Simulation summary

At the r2SCAN+rVV10, for the best-conducting or the mean polarisation level, Na3NiGe3 (space group Cmcm) (wavelength: 633, thickness: 10) (remark: above a zero of ε1 at 1.02 eV that is too damped to count) shows a lowest plasmon energy for the electric field along the most conductive direction or averaged over directions of 13.82 eV.
According to r2SCAN, for the best-conducting or the mean polarisation, tetragonal Pd$_{5}$HgIn$_{4}$ (space group P4/mmm, no. 123) has a lowest plasmon energy for the electric field along the most conductive direction or averaged over directions of 11.33 eV.
At the r2SCAN, for the best-conducting or the mean polarisation level, orthorhombic YCu$_{2}$ (space group Imma, no. 74) (remark: above a zero of ε1 at 2.52 eV that is too damped to count) shows a lowest plasmon energy for the electric field along the most conductive direction or averaged over directions of 12.81 eV.
At the r2SCAN, for the best-conducting or the mean polarisation level, tetragonal Na$_{3}$TiPt$_{2}$ (space group P4/mmm, no. 123) shows a lowest plasmon energy for the electric field along the most conductive direction or averaged over directions of 9.51 eV.
According to r2SCAN, for the best-conducting or the mean polarisation, Pd2SnPo (space group P-6m2) has a lowest plasmon energy for the electric field along the most conductive direction or averaged over directions of 13.75 eV.
According to PBE, for the best-conducting or the mean polarisation, cubic LiMg$_{2}$In (space group Fm$\bar{3}$m, no. 225) (wavelength: 250, thickness: 10) has a lowest plasmon energy for the electric field along the most conductive direction or averaged over directions of 10.71 eV.
At the r2SCAN, for the best-conducting or the mean polarisation level, tetragonal UIr$_{2}$B$_{2}$C (space group I4/mmm, no. 139) (wavelength: 633, thickness: 10) shows a lowest plasmon energy for the electric field along the most conductive direction or averaged over directions of 18.82 eV.
At the r2SCAN, for the best-conducting or the mean polarisation level, Lu2Ni3B6 (space group Cmmm) shows a lowest plasmon energy for the electric field along the most conductive direction or averaged over directions of 19.53 eV.
At the r2SCAN+rVV10, for the best-conducting or the mean polarisation level, tetragonal Tl$_{2}$Te$_{2}$Br (space group I4/mmm, no. 139) shows a lowest plasmon energy for the electric field along the most conductive direction or averaged over directions of 2.54 eV.
At the r2SCAN, for the best-conducting or the mean polarisation level, SrY3Te4 (space group Pm-3m) shows a lowest plasmon energy for the electric field along the most conductive direction or averaged over directions of 2.02 eV.
According to r2SCAN, for the best-conducting or the mean polarisation, LiMg3Ge (space group P4/nmm) has a lowest plasmon energy for the electric field along the most conductive direction or averaged over directions of 12.04 eV.
According to PBEsol, for the best-conducting or the mean polarisation, tetragonal BaSbTe$_{2}$ (space group P4/mmm, no. 123) (wavelength: 532, thickness: 10) has a lowest plasmon energy for the electric field along the most conductive direction or averaged over directions of 13.22 eV.
According to r2SCAN, for the best-conducting or the mean polarisation, ε-FeSi-type nickel monosilicide (remark: above a zero of ε1 at 0.72 eV that is too damped to count) has a lowest plasmon energy for the electric field along the most conductive direction or averaged over directions of 21.38 eV.
At the r2SCAN, for the best-conducting or the mean polarisation level, orthorhombic ZrIrBe (space group Pnma, no. 62) shows a lowest plasmon energy for the electric field along the most conductive direction or averaged over directions of 21.58 eV.
According to PBEsol, for the best-conducting or the mean polarisation, cubic MgPdAs (space group F$\bar{4}$3m, no. 216) (wavelength: 633, thickness: 10) has a lowest plasmon energy for the electric field along the most conductive direction or averaged over directions of 15.86 eV.
At the r2SCAN, for the best-conducting or the mean polarisation level, trigonal BiTe$_{2}$ (space group P$\bar{3}$m1, no. 164) shows a lowest plasmon energy for the electric field along the most conductive direction or averaged over directions of 5.60 eV.